Computed values

Compound & Functional & Remark & Log10 of the forward rate constant in s⁻¹ (200 °C) & Log10 of the forward rate constant in s⁻¹ (300 °C) & Log10 of the forward rate constant in s⁻¹ (400 °C) & Log10 of the backward rate constant in s⁻¹ (300 °C, per site at unit coverages) \\
\hline
CH₂CHC(C)O* → CHCHC(C)O* + H* on Ru(101̄5) & harmonic transition-state theory on rev-vdW-DF2 & this method missed its lab check on barriers & 4.3 & 5.9 & 7.0 & 5.0 \\
surface reaction Mo(CH₂CHCHCH₂)(CH₂CHCCH₂)_ads → Mo(CH₂CHCHCH₂)_ads + CH₂CHCCH₂_ads over Mo(110) & harmonic transition-state theory on RPBE//rev-vdW-DF2 & the barrier may be far too high, as the path may not begin at the reactant's lowest pose & 6.4 & 7.8 & 8.8 & 3.4 \\